First-principles data

clean In2O3(111) (bixbyite, space group Ia-3), surface In atom (bonded to 5 O, and to Cl of the adsorbate; 0.9 Å below the adsorbate-free surface's top heavy atom) beside intact adsorbed HfCl4, areal coverage of 0.56 per square nanometer by PBEsol ΔSCF on r²SCAN+rVV10 geometries (remark: its lab check passed, but had no case like this; partly dissociated, with a bond stretched by over 18%; its calibration, in a metal, may not carry over; at best metastable, as a reacted form is lower) => In 3d5/2 BE (vs. E_vac of the adsorbate-free surface, one-point calibration to experiment) 449.49 eV